One impact of a neutral 50 eV Ar atom on Si(100)-(2×1):Br with one Br per dimer Si atom (incident at 30° from the normal, on a line that passes 1.79 Å from Br 2.1 Å above the top and 1.40 Å from Si at the top, slab at 0 K, depths below the host's highest atom, negative above it) was studied in r2SCAN molecular dynamics (remark: one trajectory, not a mean), where its change in potential energy ΔU at t = 26.7 fs equals 4.37 eV, its change in potential energy ΔU at t = 31.2 fs equals 4.11 eV, its change in potential energy ΔU at t = 47.9 fs equals 24.97 eV, its change in potential energy ΔU at t = 192.5 fs equals 30.70 eV, its change in potential energy ΔU at t = 322.7 fs equals 16.30 eV and its change in potential energy ΔU at t = 418.1 fs equals 16.68 eV.

the NiAl(110) surface carrying 13.0 adsorbed nitrogen atoms per nm², with no adsorbates beforehand (simulation cell with a 0.92 nm² cross-section parallel to the surface) was studied in r2SCAN+rVV10 (remark: a rebuilt layer, which a real surface needn't reach; from a provisional projection; its electronic state is in doubt; r2SCAN+rVV10's magnetism here may be an artefact), where its initial-state average ICOHP of the back bonds to Ni left unbroken, for surface Al that gains 1 added N neighbours equals -1.31 eV and its avg. ICOHP (Al–Ni back bonds, intact), after modification, surface Al bound to 1 added N equals -1.30 eV.

Within PBEsol + harmonic transition-state theory on rescaled r2SCAN geometries and vibrations, diffusion of interstitial I in Al1 Os1 (#221) (I on the Al sublattice in equilibrium, displaced Al ejected, ambient 1 bar HI plus 1 bar H2, dilute-limit, compound formation neglected) (remark: not checked against measurements; the lowest interstitial has a host atom off its site, which may take a high barrier to reach; the small cell strains the interstitial, raising its energy; the small cell strains the saddle, raising its energy; one saddle of the network is mostly a move of host atoms, with an assumed prefactor; reaching this path from the most stable site may cost more) is found to have a log₁₀[Φ/(atoms m⁻¹ s⁻¹)] at 100 °C of -132.3, a log₁₀[Φ/(atoms m⁻¹ s⁻¹)] at 400 °C of -66.0 and a log₁₀[Φ/(atoms m⁻¹ s⁻¹)] at 800 °C of -35.2.

Within hybrid DFT (HSE06), substitutional F on the O site adjacent to substitutional Zr on the Si site in quartz (SiO2) (#154) (charge 0, spin 1/2, about C1 symmetry, nucleus: O with 2 Si at 1.61 to 1.62 Å, 3.68 Å from the atom with the most spin) (remark: this charge is never the stable one) is found to have a ¹⁷O HFC principal value Aii (lowest in magnitude) of -28.4 MHz, an intermediate-magnitude principal value of the ¹⁷O hyperfine tensor of -28.7 MHz, a ¹⁷O A-tensor eigenvalue of largest magnitude of -47.0 MHz and a core contribution to the ¹⁷O Fermi contact term of 4.29 MHz.

An O atom (of a hydroxyl; neighbours Ga at 2.07 Å (which has 5 O), In at 2.12 Å (4 O); H at 0.979 Å; 0.98 Å from the defect) at interstitial H (charge +1; as a hydroxyl; nearest metals Ga at 2.5 Å, In at 2.6 Å, In at 2.7 Å, Ga at 2.9 Å and Zn at 3.0 Å) in amorphous 1:1:2 indium-gallium-zinc oxide was studied in LAK ΔSCF on r2SCAN geometries (remark: a learned potential made the glass; without the cell's charged background, about 0.2 eV higher per unit of positive charge), where its O 1s core-level binding energy shift relative to the O average in the defect-free film equals 1.65 eV.

Decohesion at a (111) layer of indium atoms substituting for rhodium in Rh (#225) (In coverage 4.0 atoms nm⁻² or 1 per 4 primitive 1×1 cells, no net cell charge, cleavage through a 2.19 Å interlayer gap) was studied in PBEsol on rescaled r2SCAN geometries (remark: not checked against measurements; may be of another magnetic state), where its energy per unit cross-sectional area to cleave into two relaxed surfaces equals 4.09 J/m².

Within r2SCAN molecular dynamics, the recoil ejection of H from the surface of GaN(10-10), with one F on each top Ga and one H on each top N (kick along the outward normal to the H atom, which has 1 H-N bond to the surface and lies 0.65 Å below the highest atom, 0.99 nm² cell at 0 K, one trajectory after a recoil of 5.469 eV) is found to have a force on hydrogen directed back towards the surface at 1.79 fs of 4.85 eV/Å, a force on hydrogen directed back towards the surface at 4.33 fs of 2.53 eV/Å, a force on hydrogen directed back towards the surface at 8.36 fs of 0.83 eV/Å, a force on hydrogen directed back towards the surface at 14.17 fs of 0.28 eV/Å and a force on hydrogen directed back towards the surface at 21.49 fs of 0.10 eV/Å.

A Si atom (in Cl5Si2; bonded to 2 Cl and Si, and to 3 O of the surface) of the adsorbed product of the step O-H* + Si2Cl6 → O-Si(SiCl3)Cl2* + HCl (SiCl3 = trichlorosilyl) on hydroxylated monoclinic HfO2(001), with 7.6 bridging OH per nm² (coverage 0.95 per nm²) was studied in HSE06 ΔSCF on r2SCAN+rVV10 geometries (remark: not checked against measurements; the product may have lower forms), where its Si 2p3/2 core-level shift with respect to Si bound to 3 Cl and another Si in gaseous Si2Cl6 equals -1.96 eV.